amorphous In-Ga-Zn oxide (In:Ga:Zn = 1:1:4), O atom (bonded to 2 Ga and 1 Zn; 1.82 Å from the defect) at interstitial H (charge -1; as a hydroxyl; nearest metals Ga at 2.4 Å, Zn at 2.5 Å, Zn at 2.6 Å, Ga at 2.8 Å and Ga at 3.0 Å) | HSE06 on r2SCAN geometries (remark: such values missed their lab check; a learned potential made the glass; it may ionize in a larger cell; metals trap two of the electrons, and in HSE06 such forms are almost never as stable as charge +1) | C_Q (e²qQ/h) of ¹⁷O: 4.77 MHz
a-InGaZnO4 at a low density of 4.75 g/cm³, O atom (bonded to 2 In and 1 Ga; 3.64 Å from the defect) at an O vacancy (charge +2; the missing O was bonded to 1 In and 1 Ga; nearest metals In at 2.4 Å, Ga at 2.5 Å, In at 3.0 Å, Ga at 3.3 Å and Zn at 3.3 Å) | LAK on r2SCAN geometries (remark: such values missed their lab check; a learned potential made the glass; includes a lasting rearrangement of the glass) | C_Q (e²qQ/h) of ¹⁷O: 5.06 MHz
amorphous phase of In-Ga-Zn-O with 2:3:1 cation stoichiometry, O atom (bonded to 2 In and 1 Ga; 3.56 Å from the defect) at interstitial H (charge +1; as a hydroxyl; nearest metals Ga at 2.6 Å, In at 2.6 Å, Ga at 2.7 Å, In at 2.8 Å and In at 3.0 Å) | HSE06 on r2SCAN geometries (remark: such values missed their lab check; a learned potential made the glass) | C_Q (e²qQ/h) of ¹⁷O: 5.59 MHz
amorphous In-Ga-Zn oxide (In:Ga:Zn = 1:4:1), O atom (bonded to 1 In and 2 Ga at 1.86 to 2.11 Å) (the higher in coupling of 2 such), defect-free, quenched sample 1 | DFT-r2SCAN (remark: such values missed their lab check; a learned potential made the glass) | C_Q (e²qQ/h) of ¹⁷O: 3.87 MHz | electric field gradient asymmetry parameter: 0.34
amorphous phase of In-Ga-Zn-O with 1:3:2 cation stoichiometry, O atom (bonded to 2 Ga and 2 Zn at 1.86 to 2.13 Å), pristine structure from quench run 5 | DFT-r2SCAN (remark: such values missed their lab check; a learned potential made the glass) | C_Q (e²qQ/h) of ¹⁷O: -2.42 MHz | electric field gradient asymmetry parameter: 0.43
amorphous phase of In-Ga-Zn-O with 2:2:1 cation stoichiometry, O atom (bonded to 1 In and 2 Ga; 3.76 Å from the defect) at interstitial H (charge +1; as a hydroxyl; nearest metals Ga at 2.4 Å, In at 2.5 Å, Zn at 2.8 Å, Ga at 2.9 Å and In at 3.4 Å) | HSE06 on r2SCAN geometries (remark: such values missed their lab check; a learned potential made the glass) | C_Q (e²qQ/h) of ¹⁷O: 6.88 MHz
amorphous In-Ga-Zn oxide (In:Ga:Zn = 3:1:1), O atom (neighbours Zn at 1.85 Å (which has 4 O), In at 2.09 Å (5 O), In at 2.19 Å (4 O), Zn at 2.42 Å (4 O); 2.55 Å from the defect) at an O vacancy holding one H (charge +1; as H on metal; the missing O was bonded to 2 In and 1 Zn; nearest metals In at 1.9 Å, In at 2.2 Å, Zn at 3.0 Å, Ga at 3.2 Å and In at 3.7 Å) | DFT-r2SCAN (remark: such values missed their lab check; a learned potential made the glass; includes a lasting rearrangement of the glass) | C_Q (e²qQ/h) of ¹⁷O: 4.06 MHz | electric field gradient asymmetry parameter: 0.76
amorphous In-Ga-Zn oxide (In:Ga:Zn = 4:2:3), O atom (bonded to 1 In and 2 Ga at 1.84 to 2.20 Å), defect-free, quenched sample 3 | DFT-r2SCAN (remark: such values missed their lab check; a learned potential made the glass) | C_Q (e²qQ/h) of ¹⁷O: 4.97 MHz | electric field gradient asymmetry parameter: 0.87
a-Ga2O3, O atom (bonded to 3 Ga; 3.09 Å from the defect) (the higher in coupling of 2 such) at an O vacancy (charge +2; the missing O was bonded to 3 Ga; nearest metals Ga at 2.6 Å, Ga at 2.8 Å, Ga at 2.8 Å, Ga at 3.0 Å and Ga at 3.2 Å) | HSE06 on r2SCAN geometries (remark: such values missed their lab check; a learned potential made the glass) | C_Q (e²qQ/h) of ¹⁷O: 7.35 MHz
amorphous Ga-Zn-O with Ga:Zn = 1:1, O atom (bonded to 3 Ga at 1.85 to 2.03 Å), pristine structure from quench run 1 | HSE06 on r2SCAN geometries (remark: such values missed their lab check; a learned potential made the glass) | C_Q (e²qQ/h) of ¹⁷O: 5.09 MHz
amorphous In-Ga oxide (In:Ga = 3:1), O atom (bonded to 2 In and 1 Ga at 1.85 to 2.14 Å), defect-free, quenched sample 1 | DFT-r2SCAN (remark: such values missed their lab check; a learned potential made the glass) | C_Q (e²qQ/h) of ¹⁷O: 6.09 MHz | electric field gradient asymmetry parameter: 0.28
amorphous In-Zn oxide (In:Zn = 5:1), O atom (of a hydroxyl; neighbours Zn at 2.03 Å (which has 5 O), In at 2.15 Å (5 O), In at 2.30 Å (6 O); H at 0.966 Å; 0.97 Å from the defect) at an O vacancy holding two H (charge +2; as one H on metal and a hydroxyl; the missing O was bonded to 4 In and 1 Zn; nearest metals Zn at 2.0 Å, In at 2.3 Å, In at 2.6 Å, In at 2.7 Å and In at 2.8 Å) | LAK on r2SCAN geometries (remark: such values missed their lab check; a learned potential made the glass) | C_Q (e²qQ/h) of ¹⁷O: -6.57 MHz | electric field gradient asymmetry parameter: 0.34
amorphous phase of In-Ga-Zn-O with 1:1:2 cation stoichiometry, O atom (bonded to 1 In, 1 Ga and 2 Zn; 3.36 Å from the defect) at an O vacancy (charge +2; the missing O was bonded to 1 Ga and 2 Zn; nearest metals Zn at 2.4 Å, Zn at 2.5 Å, Ga at 3.0 Å, Zn at 3.6 Å and Zn at 3.6 Å) | LAK on r2SCAN geometries (remark: such values missed their lab check; a learned potential made the glass) | C_Q (e²qQ/h) of ¹⁷O: -3.06 MHz
amorphous In-Zn-O with In:Zn = 1:2, O atom (bonded to 3 In and 1 Zn; 3.77 Å from the defect) at an O vacancy holding two H (charge 0; as two H on metals; the missing O was bonded to 4 In; nearest metals In at 2.3 Å, In at 2.6 Å, In at 2.6 Å, In at 2.8 Å and Zn at 3.0 Å) | HSE06 on r2SCAN geometries (remark: such values missed their lab check; a learned potential made the glass) | C_Q (e²qQ/h) of ¹⁷O: 2.40 MHz
amorphous In-Ga-Zn oxide (In:Ga:Zn = 10:1:1), O atom (neighbours Ga at 1.85 Å (which has 4 O), In at 2.09 Å (4 O), In at 2.11 Å (3 O); 3.23 Å from the defect) at an O vacancy holding one H (charge -1; as H on metal; the missing O was bonded to 3 In; nearest metals In at 2.1 Å, In at 2.1 Å, In at 3.1 Å, In at 3.6 Å and Ga at 3.7 Å) | LAK on r2SCAN geometries (remark: such values missed their lab check; a learned potential made the glass; it may ionize in a larger cell; metals trap two of the electrons, and in HSE06 such forms are almost never as stable as charge +1; includes a lasting rearrangement of the glass) | C_Q (e²qQ/h) of ¹⁷O: 5.76 MHz | electric field gradient asymmetry parameter: 0.61
amorphous phase of In-Ga-Zn-O with 1:2:1 cation stoichiometry, O atom (bonded to 3 Ga; 3.34 Å from the defect) at an O vacancy (charge 0; the missing O was bonded to 1 In, 2 Ga and 1 Zn; nearest metals Ga at 1.6 Å, In at 1.7 Å, Ga at 2.5 Å, Zn at 2.6 Å and In at 3.8 Å) | DFT-r2SCAN (remark: such values missed their lab check; a learned potential made the glass) | C_Q (e²qQ/h) of ¹⁷O: 5.37 MHz | electric field gradient asymmetry parameter: 0.82
amorphous phase of In-Ga-Zn-O with 1:3:6 cation stoichiometry, O atom (neighbours Ga at 1.76 Å (which has 3 O), In at 2.08 Å (5 O), Zn at 2.11 Å (4 O); 3.23 Å from the defect) at an O vacancy (charge +2; the missing O was bonded to 2 Ga and 2 Zn; nearest metals Zn at 2.4 Å, Ga at 2.4 Å, Zn at 2.5 Å, Ga at 3.0 Å and Zn at 3.1 Å) | DFT-r2SCAN (remark: such values missed their lab check; a learned potential made the glass) | C_Q (e²qQ/h) of ¹⁷O: 4.38 MHz | electric field gradient asymmetry parameter: 0.72
amorphous In-Ga-O with In:Ga = 1:1, O atom (bonded to 2 In and 2 Ga at 1.89 to 2.51 Å), pristine structure from quench run 2 | DFT-r2SCAN (remark: such values missed their lab check; a learned potential made the glass) | C_Q (e²qQ/h) of ¹⁷O: -3.11 MHz | electric field gradient asymmetry parameter: 0.83
amorphous Ga-Zn oxide (Ga:Zn = 5:1), O atom (neighbours Ga at 1.86 Å (which has 4 O), Ga at 1.87 Å (4 O), Zn at 1.97 Å (4 O); 2.23 Å from the defect) at an O vacancy (charge +2; the missing O was bonded to 2 Ga and 1 Zn; nearest metals Ga at 2.0 Å, Zn at 2.4 Å, Ga at 2.9 Å, Ga at 3.0 Å and Ga at 3.1 Å) | LAK on r2SCAN geometries (remark: such values missed their lab check; a learned potential made the glass; includes a lasting rearrangement of the glass) | C_Q (e²qQ/h) of ¹⁷O: 5.63 MHz | electric field gradient asymmetry parameter: 0.17
amorphous In-Ga-O with In:Ga = 1:5, O atom (bonded to 1 In and 2 Ga at 1.88 to 2.13 Å) (the higher in coupling of 2 such), pristine structure from quench run 2 | LAK on r2SCAN geometries (remark: such values missed their lab check; a learned potential made the glass) | C_Q (e²qQ/h) of ¹⁷O: 6.02 MHz
amorphous In-Zn-O with In:Zn = 1:5, O atom (bonded to 1 In and 3 Zn; to 4 Zn without the defect; 3.01 Å from the defect) at interstitial H (charge -1; as H on metal; nearest metals Zn at 1.6 Å, Zn at 1.7 Å, Zn at 2.4 Å, Zn at 2.6 Å and Zn at 3.1 Å) | LAK on r2SCAN geometries (remark: such values missed their lab check; a learned potential made the glass; usually not the lowest form at this charge) | C_Q (e²qQ/h) of ¹⁷O: -1.15 MHz
amorphous In-Zn oxide (In:Zn = 1:1), O atom (bonded to 3 In and 1 Zn; 3.91 Å from the defect) at interstitial H (charge +1; as a hydroxyl; nearest metals Zn at 2.4 Å, In at 2.5 Å, Zn at 2.6 Å, In at 2.7 Å and Zn at 2.7 Å) | LAK on r2SCAN geometries (remark: such values missed their lab check; a learned potential made the glass; includes a lasting rearrangement of the glass) | C_Q (e²qQ/h) of ¹⁷O: -1.95 MHz
amorphous phase of In-Ga-Zn-O with 2:1:3 cation stoichiometry, O atom (bonded to 1 In, 1 Ga and 2 Zn at 1.86 to 2.20 Å) (the higher in coupling of 2 such), pristine structure from quench run 2 | r2SCAN with semicore states (remark: such values missed their lab check; a learned potential made the glass) | C_Q (e²qQ/h) of ¹⁷O: 2.60 MHz
amorphous phase of In-Ga-Zn-O with 2:1:1 cation stoichiometry, O atom (bonded to 4 In; 3.58 Å from the defect) at an O vacancy (charge +2; the missing O was bonded to 1 In and 2 Ga; nearest metals In at 2.1 Å, Ga at 2.6 Å, Ga at 2.7 Å, Zn at 3.2 Å and In at 3.3 Å) | DFT-r2SCAN (remark: such values missed their lab check; a learned potential made the glass) | C_Q (e²qQ/h) of ¹⁷O: -2.39 MHz | electric field gradient asymmetry parameter: 0.43